We ran HSE06+D3 on trigonal TiN2O6F2 (P-3, trigonal) and found that its lowest optical phonon at the zone centre (negative if imaginary) is 140.6 cm⁻¹.
We ran SevenNet-0 (machine-learned potential) on tetragonal Sb2O2Se (I4/mmm, tetragonal) and found that its lowest optical phonon at the zone centre (negative if imaginary) is -60.95 cm⁻¹.
When Ba2IrCu (R3m) (-1.5% biaxial strain in the (0001) plane) is calculated with PBEsol, the lowest optical phonon at the zone centre (negative if imaginary) is 58.89 cm⁻¹.
We ran r²SCAN on orthorhombic BeZnTe2 (Pmn21, orthorhombic) (-2.4% uniaxial strain along [001]) and found that its lowest optical phonon at the zone centre (negative if imaginary) is 56.05 cm⁻¹, its mean electronic relative permittivity is 7.377 and its long-wavelength refractive index (mean over directions) is 2.716.
We ran rVV10 on SiTe2 (Ibam) (+1.5% biaxial strain in the (001) plane) and found that its lowest optical phonon at the zone centre (negative if imaginary) is 42.28 cm⁻¹.
When Cs2KI3 (P-3m1) is calculated with r²SCAN, the lowest optical phonon at the zone centre (negative if imaginary) is 34.84 cm⁻¹.
When cubic TiRh2In (Fm-3m, cubic) is calculated with MACE-MPA-0 (machine-learned potential), the lowest optical phonon at the zone centre (negative if imaginary) is 145.3 cm⁻¹.
When trigonal ReFePd (P3m1, trigonal) (on the lattice of ReFeNi) is calculated with HSE06 (remark: doubtful: a control may not isolate what it is meant to, or may not be quite as described), the lowest optical phonon at the zone centre (negative if imaginary) is 79.22 cm⁻¹.
When orthorhombic RhGeO4 (Cmmm, orthorhombic) (+2% uniaxial strain along [010], other dimensions held) is calculated with r²SCAN, the lowest optical phonon at the zone centre (negative if imaginary) is 145.5 cm⁻¹.
When trigonal ordered In0.25Ga0.75P0.5Sb0.5 (P3m1, trigonal) (+3% biaxial strain in the (0001) plane, other dimensions held) is calculated with PET-OMat-S (machine-learned potential), the lowest optical phonon at the zone centre (negative if imaginary) is 37.12 cm⁻¹.
We ran PBEsol on cubic ordered Hf0.25Ti0.75C (Pm-3m, cubic) and found that its lowest optical phonon at the zone centre (negative if imaginary) is 212.2 cm⁻¹, its electron-phonon coupling constant λ is 0.202 and its electrons' mean free path at 300 K is 19.04 nm.
We ran MACE-MPA-0 (machine-learned potential) on tetragonal SrPbP (P4/nmm, tetragonal) and found that its lowest optical phonon at the zone centre (negative if imaginary) is 28.69 cm⁻¹.
We ran PBEsol on tetragonal Au4Al3 (I4/mmm, tetragonal) (+1.8% shear strain between [110] and [001]) and found that its lowest optical phonon at the zone centre (negative if imaginary) is 40.82 cm⁻¹.
When cubic NbAl7 (Fm-3m, cubic) is calculated with PET-OMat-S (machine-learned potential), the lowest optical phonon at the zone centre (negative if imaginary) is 88.32 cm⁻¹.
We ran HSE06 on tetragonal Sc2NiPd (P4/mmm, tetragonal) and found that its lowest optical phonon at the zone centre (negative if imaginary) is 108.5 cm⁻¹.
When monoclinic Nb2O5 (C2/m, monoclinic) is calculated with PBEsol, the lowest optical phonon at the zone centre (negative if imaginary) is 89.28 cm⁻¹, the mean electronic relative permittivity is 4.263 and the long-wavelength refractive index (mean over directions) is 2.065. Experimentally, Nb2O5 (B, C2/c) has a refractive index of 2.64 (at 632.8 nm).